First-principles data

| crystal | symmetry | theory | formation enthalpy [eV atom⁻¹] | experimental value |
|---|---|---|---|---|
| Sc$_{2}$Si$_{5}$Sb$_{3}$ | Cm, #8 | r²SCAN+rVV10 | 0.0 | - |
| Ti3Cu3Sb4 | P3m1 | r²SCAN+rVV10 | -0.3 | - |
| MnTiN$_{2}$ | Pna2$_{1}$, #33 | r2SCAN meta-GGA | -1.2 | - |
| Fe$_{2}$RuO$_{5}$ | P$\bar{3}$c1, #165 | r²SCAN+U | -1.5 | - |
| Pd$_{2}$SnBi$_{2}$ | P$\bar{3}$m1, #164 | r²SCAN+rVV10 | -0.2 | - |
| FeMoO4 | I41md | HSE06 hybrid DFT | -1.8 | FeMoO4 (phase not stated): formation enthalpy -257.5 kcal/mol, or -1.861 eV/atom (298 K) |
| Cu2Hg2SiSe5 | C2 | r²SCAN+rVV10 | -0.3 | - |
| CuAuGeSe$_{3}$ | Cc, #9 | r²SCAN+rVV10 | -0.2 | - |
| VOSe | C2/m, #12 | r²SCAN+rVV10 | -1.7 | - |
| YZnGaO$_{4}$ | P$\bar{1}$, #2 | r2SCAN meta-GGA | -2.6 | - |
| Be2GaAl5Si2N10 | P21 | r2SCAN meta-GGA | -1.4 | - |
| Sn$_{2}$GeAs$_{4}$ | P$\bar{4}$2m, #111 | r²SCAN+rVV10 | 0.0 | - |
| HfMnB$_{4}$ | P6/mmm, #191 | r2SCAN meta-GGA | -0.7 | - |
| Ga$_{8}$BiAs$_{6}$N | F$\bar{4}$3m, #216 | r2SCAN meta-GGA | -0.2 | - |
| ScCrTaO$_{7}$ | P1, #1 | r²SCAN+rVV10 | -2.8 | - |
| BaBiCuF7 | Pc | r2SCAN meta-GGA | -2.8 | - |
| Au$_{2}$RuO$_{6}$ | P4$_{2}$/mnm, #136 | r2SCAN meta-GGA | -0.3 | - |
| NiCu4P2 | I4/m | r²SCAN+rVV10 | -0.1 | - |
| TmSc$_{3}$O$_{6}$ | Pcca, #54 | r2SCAN meta-GGA | -3.9 | - |
| NiAlTaO$_{6}$ | P4$_{2}$nm, #102 | r²SCAN+U | -2.3 | - |
| Ni$_{2}$Rh$_{2}$O$_{5}$ | C2/m, #12 | r²SCAN+U | -1.0 | - |
| Ba$_{3}$LaCuAs$_{4}$ | P2$_{1}$/c, #14 | r2SCAN meta-GGA | -1.2 | - |
| CrSb$_{2}$O$_{7}$ | C2/c, #15 | r²SCAN+U+rVV10 | -1.7 | - |
| GeN | R$\bar{3}$, #148 | r2SCAN meta-GGA | 0.0 | - |